Compound  Symmetry  System  Method  Result
Hg2GeTe4  I-4  temperature: 600, bands: hse06, carriers: electrons, doping: 19  perturbation theory (r2SCAN)  electronic contribution to the dielectric constant as entered in AMSET 13.2
orthorhombic CePd6O8  No. 71  -  Boltzmann equation in r2SCAN  wave-like tunneling fraction of the lattice thermal conductivity at 300 K from the Boltzmann transport equation with r2SCAN 1.20 %; max-to-min anisotropy ratio of the phonon thermal conductivity at 300 K from r²SCAN BTE calculations 1.80; lowest directional κ_L at 300 K (r2SCAN, phonon BTE) 13.72 W/m·K; average relative linewidth ⟨Γ/ω⟩ at 300 K from the r2SCAN phonon Boltzmann equation 0.63 %; Tr(κ_L)/3 (r2SCAN, T = 300 K) 19.3 W/m·K